Computed values

BiBaAsO6 (P312, No. 149) | DFT-r2SCAN | elastic constant (C11): 199 GPa | elastic constant (C12): 101 GPa | elastic constant (C13): 50.0 GPa | elastic constant (C33): 112 GPa | elastic constant (C44): 34.5 GPa | elastic constant (C15): -16.0 GPa